Computed values

Mg2CrRh5B2 (magnesium chromium rhodium boride) (P4/mbm), carbon dopant on a boron site (C_B), 1 of 8 replaced by DFT (PBEsol) (remark: not the ground state) -> substitution energy 1.9 eV
ZrOsAs (zirconium osmium arsenide) (P-62m), (10-10) facet, 22.7 Å slab by r2SCAN+SOC -> work function φ 3.8 eV
Ta3Ir intermetallic (Pm-3n) by DFT (PBEsol) -> average volume per atom 17 Å³/atom
La2IrRhP2O2 (P-4m2), indium dopant on a rhodium site (In_Rh), 1 of 4 replaced by DFT (PBEsol) -> D(E) averaged from about 0.4 eV below to about 0.4 eV above E_F 0.410 states/eV per atom